Crystal  Space group  Theory  Remark  Result
Gd2Ni2Al  Immm, #71  r2SCAN meta-GGA  -  maximum on-site magnetic moment 7.20 μB; unsigned degree of spin polarisation at EF 17 %
LaTi3SnSb3  P3m1, #156  r2SCAN meta-GGA  the magnetic order is undecided  maximum on-site magnetic moment 0.28 μB; Js 0.02 T; unsigned degree of spin polarisation at EF 12 %; min(E_non-FM) − EFM 1 meV per magnetic atom
Sm3Co2Ge4  C2/m, #12  r2SCAN meta-GGA  4f moments left out  maximum on-site magnetic moment 1.30 μB; Js 0.00 T; unsigned degree of spin polarisation at EF 0.0 %; min(E_non-FM) − EFM -36 meV per magnetic atom
Pt7AuO16  C2/m, #12  HSE06 hybrid DFT  -  maximum on-site magnetic moment 0.37 μB; Js 0.05 T; min(E_non-FM) − EFM 1 meV per magnetic atom
Gd2RuPd  P4/mmm, #123  r2SCAN meta-GGA  the magnetic order is undecided  maximum on-site magnetic moment 7.14 μB; Js 0.96 T; unsigned degree of spin polarisation at EF 1 %; min(E_non-FM) − EFM -1 meV per magnetic atom
YHf4Bi  Cmcm  r2SCAN meta-GGA  the magnetic order is undecided  maximum on-site magnetic moment 0.10 μB; Js 0.04 T; unsigned degree of spin polarisation at EF 19 %; min(E_non-FM) − EFM 2 meV per magnetic atom
ScMg2  P63/mmc, #194  r2SCAN meta-GGA  -  maximum on-site magnetic moment 0.33 μB; Js 0.09 T; unsigned degree of spin polarisation at EF 32 %; min(E_non-FM) − EFM 1 meV per magnetic atom
CsCo3O6  P-31m, #162  r2SCAN+U  -  maximum on-site magnetic moment 1.05 μB; Js 0.00 T; min(E_non-FM) − EFM -18 meV per magnetic atom